DFT results

At the DFT (PBEsol) level, the (10-10) surface of Pt2Pd7 (P-62m) (13.1 Å film) shows a surface energy γ of 1.75 J/m².
At the SG4 level, the neutral point defect N_C (next to 3 Ti and 3 W) in Ti4WC4N (R-3m) (40-site supercell, all Δμ = 0 relative to the elemental phases) (remark: doubtful: it includes the strain energy of another functional's geometry) shows a formation energy of -1.27 eV.
According to DFT-LDA, the (100) face of MoCoNi2Si5 (molybdenum cobalt nickel silicide) (Imm2) (5.7 Å thick film) has a density of states within about 0.2 eV of the Fermi energy of 0.477 states/eV per atom.
According to MGGAC, the (010) surface of SrAuIn (Pnma) (9.5 Å film) has a calculated energy band gap of 0.00 eV.
According to r2SCAN+rVV10, the point defect Pt_Si in CrB-type zirconium monosilicide (1 out of 12) has a density of states within about 0.4 eV of the Fermi energy of 0.415 states/eV per atom.
According to AM05, W4AlIn3O16 (tungsten aluminum indium oxide) (P-1) (remark: doubtful: it includes the strain energy of another functional's geometry) has a ΔE_mix vs. I41/a WAlO4 and I41/a WInO4 of 31.87 meV/atom.
At the DFT-LDA level, the (100) surface of Ta5Ru (C2/m) (19.4 Å film) (remark: doubtful: it includes the strain energy of another functional's geometry) shows a surface energy γ of 3.73 J/m².
According to r2SCAN+D3(BJ), Nb2Pt2S4Te3Se (P1) has a density of states within about 0.4 eV of the Fermi energy of 0.484 states/eV per atom and a ΔE_mix vs. Cm NbPtS2Se2 and Cm NbPtS2Te2 of -6.986 meV/atom.
According to DFT (PBEsol), intermetallic CaNi5 (P6/mmm) has a density of states within about 0.4 eV of the Fermi energy of 1.477 states/eV per atom, a DOS spin polarization near EF of -37.72 % and a highest spin magnetic moment among all atomic sites of 0.483 Bohr magnetons.
At the r2SCAN+SOC level, the point defect Zn_Ge (site 2 of 2) in Ag4CdGe2S7 (Cc) (1 out of 4) shows a calculated max. energy gap near EF of 1.237 eV and a calculated energy separation between the highest filled and lowest empty states of 0.000 eV.
At the SOGGA11 level, Ba2Al3GaO8 (barium aluminum gallium oxide) (P3) shows a formation energy of -2.52 eV atom⁻¹.
At the PBEsol+DMFT level, a (11-20)-oriented intermetallic Pt7Ni2 surface (P-31m) (4.7 Å thick film) shows a largest persistent d-electron local moment in the paramagnet of 0.567 Bohr magnetons, a maximum short-time (τ = 0) d-shell moment of 1.076 Bohr magnetons and a quasiparticle mass enhancement of 1.683.